First-principles data

gallium on the hafnium site near the interface of a-HfO2 on a-InGaZnO4, 1.7 Å from interface 2 in a-HfO2, coordinated by 6 O; DFT-HSE06 (remark: one site in one model; a metastable level; this method missed its lab check); ε_vert(0→-1) − E_VBM(a-InGaZnO4) 3.15 eV; relaxation energy after the vertical transition from charge 0 to -1 1.58 eV; ε_vert(-1→0) − E_VBM(a-InGaZnO4) 0.43 eV; relaxation energy after the vertical transition from charge -1 to 0 1.14 eV; offset ΔQ of the potential energy minima in the configuration coordinate diagram, 0/-1 5.0 amu^½ Å